1. baddeleyite-type hafnium oxide, fluorine-barium pair (F_i–Ba_Hf): HSE06 (remark: Ba_Hf–F_i can rearrange into a lower defect; the host may rearrange around Ba_Hf(0); the host may rearrange around F_i(0); F_i can rearrange into a lower defect) pairing energy (energy released on pairing) for neutral pair from neutral constituents 1.49 eV
2. α-alumina (R-3c, #167), magnesium-magnesium pair (MgAl–MgAl): HSE06 pairing energy (energy released on pairing) for E_F = E_v + E_g/2 -0.48 eV, pairing energy (energy released on pairing) for n-type limit, E_F = E_c -0.48 eV, pairing energy (energy released on pairing) for neutral pair from neutral constituents 0.31 eV
3. monoclinic gallium oxide, tin-sulfur pair (SnGa–SO): PBE0 (remark: S_O–Sn_Ga(+5) may not be converged; S_O(+4) may not be converged; the host may rearrange around S_O(+4)) pairing energy (energy released on pairing) for S_O^•••• + Sn_Ga^• ⇌ (S_O-Sn_Ga)^••••• -1.81 eV
4. HfZrO4 (Pc), Mg on Hf's site next to Mg on Hf's site, an ordered alloy: PBE0 (remark: the host may rearrange around Mg_Hf–Mg_Hf(0); the host may rearrange around Mg_Hf(0)) pairing energy (energy released on pairing) for Mg_Hf^× + Mg_Hf^× ⇌ (Mg_Hf-Mg_Hf)^× 1.96 eV